Formula; Symmetry; Case; Theory; Remark; Result
tetragonal ZrNbCN; No. 123; vanadium-for-Zr substitution, with 25% vanadium; WC; -; density of states within about 0.4 eV of the Fermi energy 0.421 states/eV per atom
WMo3N4; P-6m2; neutral N vacancy (next to 6 Mo), 32-atom cell, from the pure elements; RPBE; doubtful: it includes the strain energy of another functional's geometry; defect formation energy 1.27 eV
trigonal InAlN2; No. 156; Zn-for-Al substitution (Zn_Al) (site 2 of 2), 1 out of 8; SevenNet-l3i5 (machine-learned potential); -; substitution energy E_sub 3.19 eV
hexagonal Al2SeS; No. 187; P-for-S substitution (P_S), 1 out of 8; PBE+D3(BJ); doubtful; net spin magnetisation per cell 0.997 μB
monoclinic Co3Ni2Si10; No. 12; Fe-for-Co substitution (Fe_Co) (site 2 of 2), 1 out of 6; DFT-PBE; -; density of states within about 0.4 eV of the Fermi energy 0.259 states/eV per atom
monoclinic Y2Hf2O7; No. 12; -; DFT-PBE; -; "calculated widest gap in the density of states around EF 4.551 eV; calculated HOMO-LUMO gap 4.551 eV"
rhombohedral In3AlO6; No. 146; neutral Al antisite on the In site (Al_In) (site 2 of 3), supercell of 40 atoms; DFT-PBE; -; "average displacement of first-nearest-neighbor atoms away from the defect site -0.182 Å; largest displacement magnitude among host-lattice atoms 0.246 Å"
tetragonal Mg2CdHg2S5; No. 119; -; SevenNet-l3i5+D3(BJ) (machine-learned potential); -; "elastic stiffness c44 19.69 GPa; Poisson's ratio νH in the Hill approximation 0.386; longitudinal acoustic velocity (polycrystalline average) 3.873 km s⁻¹; polycrystalline transverse sound velocity 1.671 km s⁻¹; Debye temperature (elastic) 193.9 K"